amorphous 10:1:1 indium-gallium-zinc oxide, O atom (neighbours In at 2.05 Å (which has 4 O), Zn at 2.08 Å (5 O), In at 2.20 Å (6 O), In at 2.26 Å (6 O); 1.77 Å from the defect) at an O vacancy (charge +2; the missing O was bonded to 4 In; nearest metals In at 2.0 Å, In at 2.2 Å, In at 2.3 Å, In at 2.3 Å and Ga at 3.4 Å); HSE06 ΔSCF on r2SCAN geometries (remark: not checked against measurements; a learned potential made the glass; without the cell's charged background, about 0.2 eV higher per unit of positive charge); O 1s binding energy relative to the average for oxygen in the defect-free film: 0.22 eV
(101) surface of α-cristobalite SiO2 with a single-silanol density of 4.9 nm⁻², O atom (in C4H13N2O3Si; bonded to H and O; accepting an H bond from O, donating an H bond to O) of the adsorbed product of the step O-SiH(NMe2)2* + O3 → O-Si(NMe2)2(OOOH)* (earlier: SiH(NMe2)3 binds at O-H and loses NMe2 as HNMe2), adsorbed at a surface density of 0.61 × 10¹⁴ per cm²; PBEsol ΔSCF on r2SCAN+rVV10 geometries (remark: not checked against measurements; the product may have lower forms; less sure, as electrons probably drifted into a level that the hole pulls down); O 1s core-level shift (CLS) from O bonded to O in the free O3 molecule: -2.03 eV
adsorbate-free CoSi2(111) cut to expose an intact Si-Co-Si sandwich layer, O atom (in Cl2MoO; bonded to Mo, and to Si and Co of the surface) of reacted MoOCl4 (split into Cl2MoO (on Co and Si), Cl (on Si) and Cl (on Co and Si)), adsorbed at a surface density of 0.91 × 10¹⁴ per cm²; r2SCAN ΔSCF on r2SCAN+rVV10 geometries (remark: not checked against measurements; other products may be lower); O 1s BE shift (after adding the work function of the surface without adsorbates, reference: O attached to Mo in MoOCl4 vapor): -3.33 eV; O 1s BE shift, initial-state part (adsorbate-free surface WF added, reference: O bonded to Mo in gas-phase MoOCl4): -1.23 eV; electronic relaxation part of the work-function-corrected oxygen 1s XPS shift vs. O attached to Mo in MoOCl4 vapour (Φ of the adsorbate-free surface added): -2.10 eV
amorphous 4:2:3 indium-gallium-zinc oxide, O atom (of those within 4 Å) whose 1s level changes most at an O vacancy (charge 0); LAK ΔSCF on r2SCAN geometries (remark: not checked against measurements; a learned potential made the glass; some sites may ionize in a larger cell; some sites include a lasting rearrangement of the glass); O 1s core-level shift (CLS) averaged over the 4 sites with 1 In, 1 Ga and 1 Zn as bonded neighbours, referenced to the mean O binding energy in the defect-free film: -0.47 eV
amorphous In-Ga-Zn oxide (In:Ga:Zn = 1:1:2), O atom (of a hydroxyl; neighbours Zn at 2.04 Å (which has 4 O), Zn at 2.07 Å (4 O), In at 2.36 Å (5 O); H at 0.966 Å; 0.97 Å from the defect) at an O vacancy holding two H (charge +2; as one H on metal and a hydroxyl; the missing O was bonded to 1 In, 1 Ga and 2 Zn; nearest metals Zn at 2.0 Å, Zn at 2.0 Å, In at 2.2 Å, Ga at 2.4 Å and Zn at 3.4 Å); LAK ΔSCF on r2SCAN geometries (remark: a learned potential made the glass; without the cell's charged background, about 0.2 eV higher per unit of positive charge); O 1s binding energy relative to the average for oxygen in the defect-free film: 2.04 eV
amorphous Al2O3 on an amorphous SiO2 substrate, O atom (bonded to 3 Al at 1.78 to 1.84 Å; 2.5 Å from the defect's centre; 5.3 Å into the amorphous Al2O3 from the interface) at an O vacancy (charge 0; 5.2 Å into the amorphous Al2O3 from the interface) in a stack; r2SCAN ΔSCF on HSE06 geometries (remark: atoms' shifts narrowly missed their lab check; one small model of the interface); O 1s core-electron binding energy shift (ΔCEBE), zeroed at the interior average of the amorphous Al2O3 film without the defect: -0.17 eV
rutile TiO2 in P4_2/mnm, Ag at the Ti position (Ag_Ti), charge +1, atom: O with 2 Ti at 1.95 to 2.01 Å and 1 Ag at 2.00 Å, 2.0 Å from the defect; HSE06 ΔSCF on r2SCAN geometries (remark: such values missed their lab check; metastable, as the same atoms form a lower defect); O 1s core-level shift relative to the perfect crystal: 0.14 eV
HfO2-on-silicon system with (001) substrate orientation, O atom (bonded to 3 Hf at 2.03 to 2.28 Å; 2.4 Å from the defect's centre; 2.8 Å into the amorphous HfO2 from the interface) at an O vacancy (charge 0; 2.7 Å into the amorphous HfO2 from the interface) in a stack; r2SCAN ΔSCF on HSE06 geometries (remark: atoms' shifts narrowly missed their lab check; one small model of the interface); O 1s chemical shift relative to the same atom in the absence of the defect: 0.10 eV